First-principles data

According to r²SCAN, Rh5Cu (#164) (wavelength: 800, thickness: 10) has a least plasma energy over polarisations of 6.18 eV, a ratio of the second-greatest to the greatest of the three principal plasma energies of 1, a reflectance at 800 nm of 83 %, a plasmonic quality −ε1/ε2 at 800 nm of 1.07, a lightness L* of 91 and a redness a* of 1.
According to r²SCAN, rock-salt InAs has a least plasma energy over polarisations of 6.75 eV, a ratio of the second-greatest to the greatest of the three principal plasma energies of 1, a share of sunlight that a flat surface absorbs of 38 %, a transmittance of daylight through a film 200 nm thick of 0.00 %, a plasmonic quality −ε1/ε2 at 555 nm of 0.00 and a reflectance at 555 nm of 58 %.